Simulation summary

Calculations on the (100) facet of tetragonal BaZn2AsSb in No. 129 (4.8 Å film) with DFT-HSE06 (remark: doubtful: it includes the strain energy of another functional's geometry) yield a surface energy of 0.44 J/m².
Calculations on the (11-20) facet of rhombohedral FePt2Au in No. 166 (4.1 Å film) with PET-OMat-S (machine-learned potential) yield a surface energy of 1.73 J/m².
Calculations on the (101) facet of tetragonal Ca5PdAg4 in No. 123 (3.5 Å film) with DFT-r2SCAN yield a surface energy of 0.83 J/m².
Calculations on the (001) facet of triclinic V3Mo3Al in No. 2 (11.4 Å film) with MACE-MPA-0 (machine-learned potential) yield a surface energy of 2.43 J/m².
Calculations on the (11-20) facet of hexagonal TaSnSe2 in No. 194 (8.5 Å film) with DFT-HSE06 (remark: doubtful: it includes the strain energy of another functional's geometry) yield a surface energy of 0.86 J/m².
Calculations on the (110) facet of orthorhombic Pd3Te2 in No. 63 (3.7 Å film) with DFT (LDA) (remark: doubtful: it includes the strain energy of another functional's geometry) yield a surface energy of 1.06 J/m².
Calculations on the (110) facet of tetragonal Mg3Sc4Cu in No. 123 (11.5 Å film) with DFT-r2SCAN yield a surface energy of 1.21 J/m².
With r²SCAN+D4, we obtain for the (100) surface of perovskite LuGaO3 in Pnma (5.5 Å film) a surface energy of 1.68 J/m².
With rev-vdW-DF2, we obtain for the (010) surface of SrCa5S6 in C2/m (12.1 Å film) (remark: doubtful: it includes the strain energy of another functional's geometry) a surface energy of 1.14 J/m².
Calculations on the (100) surface of Sc2Pd2Ge in C2/c (8.5 Å film) with DFT-PBEsol yield a surface energy of 1.64 J/m².
With rMS-RPBEl, we obtain for the (001) facet of tetragonal ScPd4As2 in No. 136 (10.0 Å film) (remark: doubtful: it includes the strain energy of another functional's geometry) a surface energy of 1.16 J/m².
With r²SCAN+D3(BJ), we obtain for the (001) facet of orthorhombic Ca2MgO3 in No. 71 (9.8 Å film) a surface energy of 1.84 J/m².
Calculations on the (10-10) facet of hexagonal GdAuSn in No. 186 (12.1 Å film) with HISS (remark: doubtful: it includes the strain energy of another functional's geometry) yield a surface energy of 1.45 J/m².
With mBEEF, we obtain for the (001) facet of orthorhombic LaPdIn2 in No. 63 (14.9 Å film) (remark: doubtful: it includes the strain energy of another functional's geometry) a surface energy of 1.01 J/m².
With DFT (LDA), we obtain for the (001) surface of rutile VO2 in P42/mnm (4.2 Å film) (remark: doubtful: it includes the strain energy of another functional's geometry) a surface energy of 1.87 J/m².
With DFT-PBEsol, we obtain for the (010) surface of GeSiC in Cm (5.0 Å film) a surface energy of 1.31 J/m².